Calculated properties

Crystal; Symmetry; Functional; Result
C6H8CdClO3P; C2/c, No. 15; r2SCAN with spin–orbit coupling; "hole-band spin splitting 0.00 meV; k-linear spin-splitting coefficient of the valence band 0.00 eV Å; spin-splitting energy ΔE (CB) 0.00 meV; spin-splitting parameter α of the conduction band 0.00 eV Å"
RuSbAs; Pmn21, No. 31; r2SCAN with spin–orbit coupling; "hole-band spin splitting 57 meV; spin-splitting energy ΔE (CB) 52 meV"
potassium hexafluorostannate (K2SnF6); P42/mnm, No. 136; r2SCAN with spin–orbit coupling; "hole-band spin splitting 0.00 meV; k-linear spin-splitting coefficient of the valence band 0.00 eV Å; spin-splitting energy ΔE (CB) 0.00 meV; spin-splitting parameter α of the conduction band 0.00 eV Å"
Na5AuO2(CO3); Pmm2; r2SCAN with spin–orbit coupling; "hole-band spin splitting 0.00 meV; spin-splitting energy ΔE (CB) 0.00 meV"
C16H22Cl6F2N2Sn; P-1, No. 2; r2SCAN with spin–orbit coupling; "hole-band spin splitting 0.00 meV; k-linear spin-splitting coefficient of the valence band 0.00 eV Å; spin-splitting energy ΔE (CB) 0.00 meV; spin-splitting parameter α of the conduction band 0.00 eV Å"
C33H33Fe3MoO3P3; R3, No. 146; r2SCAN with spin–orbit coupling; "hole-band spin splitting 5 meV; spin-splitting energy ΔE (CB) 3 meV"
CuP15; P-1, No. 2; r2SCAN with spin–orbit coupling; "hole-band spin splitting 0.00 meV; k-linear spin-splitting coefficient of the valence band 0.00 eV Å; spin-splitting energy ΔE (CB) 0.00 meV; spin-splitting parameter α of the conduction band 0.00 eV Å"
RbLiPb2Cl6; R3, No. 146; r2SCAN with spin–orbit coupling; "hole-band spin splitting 4 meV; k-linear spin-splitting coefficient of the valence band 0.14 eV Å; spin-splitting energy ΔE (CB) 300 meV; spin-splitting parameter α of the conduction band 1.3 eV Å"
RbBiGeS4; P21/c, No. 14; r2SCAN with spin–orbit coupling; "hole-band spin splitting 0.00 meV; k-linear spin-splitting coefficient of the valence band 0.00 eV Å; spin-splitting energy ΔE (CB) 0.00 meV; spin-splitting parameter α of the conduction band 0.00 eV Å"
BeAlH5; C2/c, No. 15; r2SCAN with spin–orbit coupling; "hole-band spin splitting 0.00 meV; k-linear spin-splitting coefficient of the valence band 0.00 eV Å; spin-splitting energy ΔE (CB) 0.00 meV; spin-splitting parameter α of the conduction band 0.00 eV Å"
RbNaZn2Sb2; P-3m1; r2SCAN with spin–orbit coupling; "hole-band spin splitting 0.00 meV; k-linear spin-splitting coefficient of the valence band 0.00 eV Å; spin-splitting energy ΔE (CB) 0.00 meV; spin-splitting parameter α of the conduction band 0.00 eV Å"
TlCdVO4; P21/m, No. 11; r2SCAN with spin–orbit coupling; "hole-band spin splitting 0.00 meV; k-linear spin-splitting coefficient of the valence band 0.00 eV Å; spin-splitting energy ΔE (CB) 0.00 meV; spin-splitting parameter α of the conduction band 0.00 eV Å"